At the HSE06 (partly with r2SCAN force constants) + T-matrix and Boltzmann transport level, As on Mg's site in MgO in Fm-3m (neutral, 1 unpaired electron, 1e20 defects/cm³) (remark: the same calculation in r2SCAN missed its lab check; leaves out scattering by the defect's spin or reorientation) shows an average phonon-defect scattering rate at 2 THz of 2.1 ns⁻¹, an average phonon-defect scattering rate at 3 THz of 270 ns⁻¹, an average phonon-defect scattering rate at 4 THz of 45 ns⁻¹, an average phonon-defect scattering rate at 6 THz of 110 ns⁻¹, an average phonon-defect scattering rate at 8 THz of 120 ns⁻¹ and an average phonon-defect scattering rate at 12 THz of 170 ns⁻¹.
At the HSE06 (partly with r2SCAN force constants) + T-matrix and Boltzmann transport level, interstitial As in 4H-SiC in P63mc (4H polytype, charge +5, no free-carrier scattering, 1e20 defects/cm³) (remark: the same calculation in r2SCAN missed its lab check on dopants that give free carriers; the defect's scattering is probably a little low; from a small supercell, whose images affect the defect strongly) shows an average phonon-defect scattering rate at 2 THz of 0.61 ns⁻¹, an average phonon-defect scattering rate at 3 THz of 3.3 ns⁻¹, an average phonon-defect scattering rate at 4 THz of 12 ns⁻¹, an average phonon-defect scattering rate at 6 THz of 160 ns⁻¹, an average phonon-defect scattering rate at 8 THz of 240 ns⁻¹ and an average phonon-defect scattering rate at 12 THz of 250 ns⁻¹.
At the PBEsol (partly with r2SCAN force constants) + T-matrix and Boltzmann transport level, substitutional Sb on the Ga site in zinc indium gallium oxide ZnInGaO4 in R3m, rhombohedral (ordered approximant, 1×10²⁶ neutral defects/m³) (remark: the same calculation in r2SCAN missed its lab check; the real, disordered material conducts heat much less well) shows an average phonon-defect scattering rate at 0.5 THz of 0.11 ns⁻¹ and an average phonon-defect scattering rate at 1 THz of 4.2 ns⁻¹.
At the HSE06 (partly with r2SCAN force constants) + T-matrix and Boltzmann transport level, substitutional W on the B site in zinc-blende BP (neutral charge state, 1 unpaired electron, defect concentration 1 × 10²⁰ cm⁻³) (remark: the same calculation in r2SCAN missed its lab check; leaves out scattering by the defect's spin or reorientation; rough, as its electronic state depends on the k-points; the force constants are rough) shows an average phonon-defect scattering rate at 1.5 THz of 2.0 ns⁻¹, an average phonon-defect scattering rate at 2 THz of 11 ns⁻¹, an average phonon-defect scattering rate at 3 THz of 1100 ns⁻¹, an average phonon-defect scattering rate at 4 THz of 110 ns⁻¹, an average phonon-defect scattering rate at 6 THz of 110 ns⁻¹ and an average phonon-defect scattering rate at 8 THz of 170 ns⁻¹.
According to PBEsol (partly with r2SCAN force constants) + T-matrix and Boltzmann transport, substitutional C on the O site in sapphire (Al2O3) (1×10^20 uncharged defects per cm³, each with 2 unpaired electrons) (remark: the same calculation in r2SCAN missed its lab check; leaves out scattering by the defect's spin or reorientation) has an average phonon-defect scattering rate at 2 THz of 0.15 ns⁻¹, an average phonon-defect scattering rate at 3 THz of 0.83 ns⁻¹, an average phonon-defect scattering rate at 4 THz of 2.8 ns⁻¹, an average phonon-defect scattering rate at 6 THz of 27 ns⁻¹, an average phonon-defect scattering rate at 8 THz of 59 ns⁻¹ and an average phonon-defect scattering rate at 12 THz of 80 ns⁻¹.
According to HSE06 (partly with r2SCAN force constants) + T-matrix and Boltzmann transport, Na in an interstitial position in wurtzite ZnO (N_defect = 1e20 cm^-3, charge state +1, free-carrier scattering omitted) (remark: the same calculation in r2SCAN missed its lab check on dopants that give free carriers; the defect's scattering is probably a little low; the longest shear waves are probably too slow) has an average phonon-defect scattering rate at 0.5 THz of 0.030 ns⁻¹ and an average phonon-defect scattering rate at 1 THz of 0.43 ns⁻¹.
According to PBEsol (partly with r2SCAN force constants) + T-matrix and Boltzmann transport, substitutional Hf on the In site in wurtzite InN in P63mc, hexagonal (N_defect = 1e20 cm^-3, charge state +1, free-carrier scattering omitted) (remark: the same calculation in r2SCAN missed its lab check on dopants that give free carriers; the defect's scattering is probably a little low; the host's gap nearly or wholly closes in this functional) has an average phonon-defect scattering rate at 0.5 THz of 0.011 ns⁻¹, an average phonon-defect scattering rate at 1 THz of 0.17 ns⁻¹, an average phonon-defect scattering rate at 1.5 THz of 0.80 ns⁻¹, an average phonon-defect scattering rate at 2 THz of 2.4 ns⁻¹, an average phonon-defect scattering rate at 3 THz of 5.8 ns⁻¹ and an average phonon-defect scattering rate at 4 THz of 5.1 ns⁻¹.
According to HSE06 (partly with r2SCAN force constants) + T-matrix and Boltzmann transport, Cu in an interstitial position in C in Fd-3m, cubic (charge state -2, 1 unpaired electron, free-carrier scattering neglected, defect concentration 1 × 10²⁰ cm⁻³) (remark: the same calculation in r2SCAN missed its lab check on dopants that give free carriers; leaves out scattering by the defect's spin or reorientation; from a small supercell, whose images affect the defect strongly) has an average phonon-defect scattering rate at 4 THz of 370 ns⁻¹, an average phonon-defect scattering rate at 6 THz of 38 ns⁻¹, an average phonon-defect scattering rate at 8 THz of 400 ns⁻¹, an average phonon-defect scattering rate at 12 THz of 130 ns⁻¹, an average phonon-defect scattering rate at 16 THz of 200 ns⁻¹ and an average phonon-defect scattering rate at 24 THz of 200 ns⁻¹.
At the HSE06 (partly with r2SCAN force constants) + T-matrix and Boltzmann transport level, As on Hf's site in monoclinic HfO2 in P21/c (charge +1, no free-carrier scattering, 1e20 defects/cm³) (remark: the same calculation in r2SCAN missed its lab check on dopants that give free carriers; the defect's scattering is probably a little low; the host's anharmonic force constants fit less well than usual) shows an average phonon-defect scattering rate at 1.5 THz of 2.3 ns⁻¹, an average phonon-defect scattering rate at 2 THz of 9.2 ns⁻¹, an average phonon-defect scattering rate at 3 THz of 63 ns⁻¹, an average phonon-defect scattering rate at 4 THz of 73 ns⁻¹, an average phonon-defect scattering rate at 6 THz of 87 ns⁻¹ and an average phonon-defect scattering rate at 8 THz of 150 ns⁻¹.
At the HSE06 (partly with r2SCAN force constants) + T-matrix and Boltzmann transport level, substitutional Ga on the Sn site in cassiterite (SnO2) (N_defect = 1e20 cm^-3, charge state +1, free-carrier scattering omitted) (remark: the same calculation in r2SCAN missed its lab check on dopants that give free carriers; the defect's scattering is probably a little low) shows an average phonon-defect scattering rate at 1.5 THz of 2.3 ns⁻¹, an average phonon-defect scattering rate at 2 THz of 8.7 ns⁻¹, an average phonon-defect scattering rate at 3 THz of 62 ns⁻¹, an average phonon-defect scattering rate at 4 THz of 70 ns⁻¹, an average phonon-defect scattering rate at 6 THz of 110 ns⁻¹ and an average phonon-defect scattering rate at 8 THz of 100 ns⁻¹.
According to HSE06 (partly with r2SCAN force constants) + T-matrix and Boltzmann transport, F in an interstitial position in zinc-blende AlP in F-43m, cubic (N_defect = 1e20 cm^-3, charge state -1, free-carrier scattering omitted) (remark: the same calculation in r2SCAN missed its lab check on dopants that give free carriers; the defect's scattering is probably a little low; rough, as an atom is too loosely held to be harmonic) has an average phonon-defect scattering rate at 1 THz of 0.40 ns⁻¹, an average phonon-defect scattering rate at 1.5 THz of 73 ns⁻¹, an average phonon-defect scattering rate at 2 THz of 13 ns⁻¹, an average phonon-defect scattering rate at 3 THz of 99 ns⁻¹, an average phonon-defect scattering rate at 4 THz of 100 ns⁻¹ and an average phonon-defect scattering rate at 6 THz of 85 ns⁻¹.
According to r2SCAN + T-matrix and Boltzmann transport, substitutional B on the As site in zinc-blende AlAs (1×10^20 uncharged defects per cm³, each with 2 unpaired electrons) (remark: this method missed its lab check; leaves out scattering by the defect's spin or reorientation; rough, as its electronic state depends on the k-points; sensitive to a small gap between the defect's levels) has an average phonon-defect scattering rate at 0.5 THz of 3.7 ns⁻¹, an average phonon-defect scattering rate at 1 THz of 740 ns⁻¹, an average phonon-defect scattering rate at 1.5 THz of 140 ns⁻¹, an average phonon-defect scattering rate at 2 THz of 72 ns⁻¹, an average phonon-defect scattering rate at 3 THz of 79 ns⁻¹ and an average phonon-defect scattering rate at 4 THz of 130 ns⁻¹.
At the r2SCAN + T-matrix and Boltzmann transport level, W on Ga's site in zinc-blende GaAs in F-43m (neutral, 1 unpaired electron, 1e20 defects/cm³) (remark: this method missed its lab check; leaves out scattering by the defect's spin or reorientation; rough, as the forces aren't linear in the displacement; the force constants are rough; sensitive to a small gap between the defect's levels) shows an average phonon-defect scattering rate at 0.5 THz of 0.068 ns⁻¹, an average phonon-defect scattering rate at 1 THz of 1.1 ns⁻¹, an average phonon-defect scattering rate at 1.5 THz of 11 ns⁻¹, an average phonon-defect scattering rate at 2 THz of 65 ns⁻¹, an average phonon-defect scattering rate at 3 THz of 43 ns⁻¹ and an average phonon-defect scattering rate at 4 THz of 13 ns⁻¹.